Computed values

crystal & symmetry & case & functional & remark & result \\
\hline
wurtzite CdSe & P63mc & interstitial Au, with the pure elements as reservoirs & r2SCAN+rVV10 with HSE06 band edges & a lower state may be missing; not checked against measurements & formation energy (E$_F$ = E$_g$/2) 1.02 eV; favoured charge state with the Fermi energy at the middle of the band gap 1 e \\
ordered Ga$_{0.875}$Al$_{0.125}$As & F-43m & F interstitial ($\mathrm{F_{i}}$), ordered compound, μ$_i$ set to the pure elements & r2SCAN with HSE06 band edges & a lower state may be missing; not checked against measurements & formation energy (E$_F$ = E$_g$/2) -2.79 eV; favoured charge state with the Fermi energy at the middle of the band gap -1 e \\
ordered Mg$_{0.5}$Zn$_{0.5}$O & Pmc2$_1$ & Co at the Zn position (CoZn), ordered compound, μ$_i$ set to the pure elements & rev-vdW-DF2 with HSE06 band edges & not checked against measurements & formation energy (E$_F$ = E$_g$/2) 1.70 eV; favoured charge state with the Fermi energy at the middle of the band gap 1 e \\
BiSbTe$_3$ & P2/m & Ag at the Sb position (AgSb), ordered compound, μ$_i$ set to the pure elements & HSE06 & an unsure finite-size correction; not checked against measurements & formation energy (E$_F$ = E$_g$/2) -0.02 eV; favoured charge state with the Fermi energy at the middle of the band gap -2 e; formation energy in the -2 charge state with the Fermi level at the valence band maximum 0.61 eV \\
InAlP2 & P-4m2 & interstitial Li, with the pure elements as reservoirs & rev-vdW-DF2 with HSE06 band edges & a lower state may be missing; not checked against measurements & formation energy (E$_F$ = E$_g$/2) -0.43 eV; favoured charge state with the Fermi energy at the middle of the band gap 1 e \\
Bi$_3$SbTe$_6$ & R-3m & Cr interstitial ($\mathrm{Cr_{i}}$), ordered compound, μ$_i$ set to the pure elements & rev-vdW-DF2 with HSE06 band edges & a lower state may be missing; not checked against measurements & formation energy (E$_F$ = E$_g$/2) 0.96 eV; favoured charge state with the Fermi energy at the middle of the band gap 1 e \\
HfZrO4 & P21 & interstitial Pd, an ordered alloy, with the pure elements as reservoirs & HSE06 & a lower state may be missing; a hybrid suits this metal reservoir poorly; not checked against measurements & formation energy (E$_F$ = E$_g$/2) 5.07 eV; favoured charge state with the Fermi energy at the middle of the band gap 1 e; formation energy in the +4 charge state with the Fermi level at the valence band maximum -2.68 eV; formation energy in the +2 charge state with the Fermi level at the valence band maximum -0.32 eV; formation energy in the +1 charge state with the Fermi level at the valence band maximum 2.20 eV; formation energy in the 0 charge state with the Fermi level at the valence band maximum 5.13 eV \\
ordered AlSb$_{0.5}$As$_{0.5}$ & P-4m2 & Au interstitial ($\mathrm{Au_{i}}$), ordered compound, μ$_i$ set to the pure elements & rev-vdW-DF2 with HSE06 band edges & a lower state may be missing; not checked against measurements & formation energy (E$_F$ = E$_g$/2) 1.54 eV; favoured charge state with the Fermi energy at the middle of the band gap 1 e \\
luzonite-type Ga$_{0.75}$Al$_{0.25}$As & - & Ni at the Ga position (NiGa), ordered compound, μ$_i$ set to the pure elements & HSE06 & a hybrid suits this metal reservoir poorly; not checked against measurements & formation energy (E$_F$ = E$_g$/2) 1.06 eV; favoured charge state with the Fermi energy at the middle of the band gap -1 e; formation energy in the 0 charge state with the Fermi level at the valence band maximum 1.70 eV; formation energy in the -1 charge state with the Fermi level at the valence band maximum 1.90 eV; formation energy in the -2 charge state with the Fermi level at the valence band maximum 3.35 eV \\
rhombohedral LaAlO3 & R-3c & Y on Al's site, with the pure elements as reservoirs & rev-vdW-DF2 with HSE06 band edges & not checked against measurements & formation energy (E$_F$ = E$_g$/2) 1.84 eV; favoured charge state with the Fermi energy at the middle of the band gap 0.00 e \\
cubic O$_3$SrTi & Pm-3m & Pd at the Sr position (PdSr), μ$_i$ = μ$_i$(pure element) for every species & rev-vdW-DF2 with HSE06 band edges & not checked against measurements & formation energy (E$_F$ = E$_g$/2) 7.52 eV; favoured charge state with the Fermi energy at the middle of the band gap 0.00 e \\